Computed values

Crystal, Space group, System, Theory, Result
monoclinic Sn₂MnTe₄ (100), "C2/m, #12", 20.3 Å thick film, DFT-PBEsol, density of states within about 0.2 eV of the Fermi energy 0.481 states/eV per atom; degree of spin polarisation around E_F 28.77 %; highest spin moment of any atom 3.752 μ_B
tetragonal CdZn₄Se₄Te (100), "I4̄m2, #119", 8.2 Å thick film, hybrid DFT (HSE06), theoretical band gap 2.42 eV
monoclinic Sr₃Cr₂O₈ (100), "C2, #5", 4.3 Å thick film, DFT (r2SCAN), surface energy γ 0.88 J m⁻²
monoclinic Ba₄PI₅ (010), "C2/m, #12", 9.7 Å thick film, HSE12s, theoretical E_g (direct) 2.349 eV
Sc2RuZn2, I4/mmm, "(110) surface, 9.1 Å film", DFT-PBEsol, surface energy γ 1.50 J m⁻²
monoclinic TiRuO₃, "P2₁/m, #11", "platinum incorporated on the titanium sublattice (Pt_{Ti}), 1 in every 8 substituted", LDA+U, theoretical widest band gap in the vicinity of the Fermi level 0.376 eV; theoretical energy gap between occupied and unoccupied states 0.054 eV
rhombohedral Y₂NiZnO₆, "R3̄, #148", -, r²SCAN+rVV10, V/N 10.6 Å3/atom
tetragonal NbMnAu₂, "P4/mmm, #123", "neutral boron in an interstitial position (Bᵢ), 32-atom host supercell", DFT-PBEsol, density of states within about 0.4 eV of the Fermi energy 0.732 states/eV per atom; net spin magnetization integrated over the cell 0.000 μ_B; highest spin moment of any atom 3.734 μ_B